DFT results

Ba2CoO4(001) surface in Pnma by PET-MAD, on structures that it relaxed and DFT didn't (remark: on (001), next to O) -> dissociative adsorption energy of H2 with fragments on neighboring sites, relaxed and evaluated with a machine-learned potential 0.43 eV
NdIr2Al2(001) surface in P4/nmm by PET-MAD, on structures that it relaxed and DFT didn't (remark: on the first side of (001), next to Ir) -> dissociative adsorption energy of H2 with fragments on neighboring sites, relaxed and evaluated with a machine-learned potential -1.30 eV
TaW3B4(111) surface in Pmm2 by PET-MAD, on structures that it relaxed and DFT didn't (remark: on the WB side of (111), next to Ta and W) -> dissociative adsorption energy of H2 with fragments on neighboring sites, relaxed and evaluated with a machine-learned potential -0.67 eV
Hf2Ti2N3 in C2/m, (31-1) surface by PET-MAD, on structures that it relaxed and DFT didn't (remark: on (31−1), next to Hf and Ti) -> dissociative adsorption energy of H2 with fragments on neighboring sites, relaxed and evaluated with a machine-learned potential -0.67 eV